DFT results

compound & symmetry & system & theory & remark & m$_e$* [m₀] \\
\hline
Ba$_2$Ag$_4$Sn$_2$SeS$_5$Te$_2$ & P1, No. 1 & - & PBEsol & - & 0.27 \\
karrooite (magnesium dititanate) & - & biaxially strained by +1.6% in the (010) plane & r2SCAN & doubtful & 1.77 \\
YSc$_2$In$_2$N$_5$ & R3m, No. 160 & uniaxial [0001] strain of +1.5%, laterally clamped & r2SCAN & - & 0.41 \\
B$_8$P$_6$SbAs & Amm2, No. 38 & uniaxial [001] strain of -1.2% & HSE06 & - & 0.29 \\
Ag$_4$Cl$_2$IBr & I$\bar{4}$, No. 82 & - & PBEsol & - & 0.20 \\
tungstenite (tungsten disulfide) & P6$_3$/mmc, No. 194 & [11$\bar{2}$0], [1$\bar{1}$00] shear strain component = +1.2% & rev-vdW-DF2 & doubtful & 0.53 \\
Ga$_6$Se$_5$S & P3m1, No. 156 & - & LDA & - & 0.12 \\
Ba$_2$SnTe$_3$ & C2/c, No. 15 & pressurized to 4.5 GPa & LDA & doubtful & 0.45 \\
CaMgGe$_2$P$_4$ & I$\bar{4}$, No. 82 & - & LDA & - & 0.18 \\
Na$_4$TeO$_5$ & I4, No. 79 & biaxially strained by +1% in the (110) plane & SCAN & - & 0.48 \\
Sr3V2O8 & R-3m & +3% biaxial strain in the (0001) plane & mBJ & - & 3.04 \\
zincblende SiSn & - & biaxially strained by +0.75% in the (111) plane & rMS-RPBEl & - & 0.14 \\